First-principles data

InAu2Sb3 (space group P3m1), at 1.5 GPa
functional: DFT-PBEsol
average volume per atom: 29.4 Å^3/atom

GeBiGaS4 (space group I-4m2), at 1 GPa
functional: DFT-PBE
volume strain ε_V: -1.919 %

Ru5Rh (space group C2/m), (001) in-plane biaxial strain of +1.6%
functional: DFT-r2SCAN
unit-cell parameter a: 14.16 Å
length of lattice vector b: 2.723 Å
c: 4.622 Å
density ρ: 12.05 g/cm³
average nearest-neighbor distance: 2.662 Å
smallest first-neighbour distance of rhodium: 2.682 Å

AuNiPdSn (space group P3m1)
functional: DFT-PBEsol
unit-cell parameter a: 3.989 Å
c: 5.133 Å
density ρ: 11.29 g/cm³
average nearest-neighbor distance: 2.507 Å
smallest first-neighbour distance of nickel: 2.492 Å
distance from Ni to its farthest first-shell neighbor: 2.601 Å

HfZrO4 (space group Pmmn), (001) in-plane biaxial strain of +2%
functional: vdW-DF-cx
computed minimum vertical band gap: 3.814 eV

Hf2TiTaSi4 (space group Pmm2)
functional: DFT-PBEsol
formation energy from the elements: -0.48 eV atom⁻¹

SnZnO2 (space group P4mm)
functional: optB88-vdW
remark: doubtful
harmonic mean of the directional hole effective masses: 1.157 m_0

Ti2Ta2Ru5Al (space group Amm2), +2% strain along [001], no Poisson relaxation
functional: DFT-r2SCAN
strain-induced change in total energy: 6.743 meV atom⁻¹
σ_uniaxial (tensile > 0): 7.614 GPa

CoCu (space group P-6m2), +1% uniaxial strain along [11-20]
functional: DFT-PBEsol
average volume per atom: 11.0 Å^3/atom

1T-TiSe2 (space group P-3m1)
functional: vdW-DF-cx
lowest optical phonon frequency at Γ (imaginary shown as negative): 136.3 cm⁻¹

SnGeF8 (space group C2/m), +2% uniaxial strain along [010]
functional: r2SCAN+rVV10
computed E_gap: 4.15 eV

MoNiSi2 (space group Pmn21), cell parameters taken from TiNiSi2
functional: DFT-PBE
mean density of states in a window of roughly ±0.2 eV centred on E_F: 0.445 states/eV per atom

La2ZnTi3O10 (space group I-4m2), +0.5% biaxial strain in the (001) plane
functional: SevenNet-l3i5 (machine-learned potential)
strain-induced change in total energy: 0.422 meV atom⁻¹
avg. in-plane stress (+ = tension): 1.065 GPa

AlAsO4 (space group I-4)
functional: DFT-PBEsol
computed minimum vertical band gap: 4.381 eV

TiRu2NbO8 (space group Cmmm)
functional: HSEsol
magnetization M: 0.25 μB/atom

InAs (space group P63mc), on the lattice of InSb
functional: PET-OMAD-S (machine-learned potential)
lowest optical phonon frequency at Γ (imaginary shown as negative): 48.51 cm⁻¹

Si3C2Ge (space group P3m1)
functional: DFT-r2SCAN
unit-cell parameter a: 3.058 Å
c: 19.35 Å
density ρ: 3.833 g/cm³
average nearest-neighbor distance: 2.062 Å

Sn2Al (space group I4/mmm)
functional: DFT-PBE
mean density of states in a window of roughly ±0.2 eV centred on E_F: 0.568 states/eV per atom

hexagonal BN
functional: DFT-HSE06
computed E_gap: 4.76 eV
experimental value: band gap = 5.9 eV (hexagonal, direct)

WSbF (space group P-6m2)
functional: LDA (VWN)
remark: doubtful
mean density of states in a window of roughly ±0.2 eV centred on E_F: 1.077 states/eV per atom

HgZnSSe (space group P3m1)
functional: Stillinger-Weber (force field)
average volume per atom: 23.8 Å^3/atom

Rb2Ca2AsSb (space group P4mm)
functional: DFT (LDA)
remark: without LO-TO splitting
ω_max(Γ): 220 cm⁻¹

YScInN3 (space group P3m1), +2.4% shear strain between [11-20] and [0001]
functional: DFT-PBE
remark: doubtful
harmonic mean of the directional hole effective masses: 0.524 m_0

Ga3TeSeS, 2D sheet, under an in-plane biaxial strain of +3%
functional: DFT-PBE
harmonic mean of the directional hole effective masses: 2.181 m_0